Compound & Case & Theory & Remark & Result \\
\hline
c-C(CF$_{3}$)CHC(CF$_{3}$)OSiHO/Cu(111) & - & rev-vdW-DF2 & - & d(C_ads–Cu_surf), shortest 2.09 Å; d(Si_ads–Cu_surf), shortest 2.35 Å; largest F-C bond length inside the adsorbate 1.36 Å; longest C-C bond length in the adsorbate 1.52 Å; largest C-O bond length inside the adsorbate 1.42 Å; largest O-Si bond length inside the adsorbate 1.72 Å \\
pyrrole adsorbed on bare Cu2O(111) & coverage 0.81 per nm², intact & r2SCAN+rVV10 & the surface is metastable, as it has a lower form & length of the shortest adsorbate-to-surface C-Cu bond 2.10 Å; closest H···O hydrogen-bonding contact, adsorbate N-H as donor 2.00 Å; largest-magnitude change in C-C bond length on adsorption (signed) 0.037 Å; largest change in N-H bond length on adsorption 0.016 Å \\